At the r2SCAN with semicore states level, a Zn atom (bonded to 4 O at 1.96 to 2.03 Å) (the higher in coupling of 2 such) in amorphous gallium zinc oxide with an atomic Ga:Zn ratio of 1:5 (quenched structure 1, no defects) (remark: such values missed their lab check; a learned potential made the glass) shows a C_Q(⁶⁷Zn) of 44.9 MHz.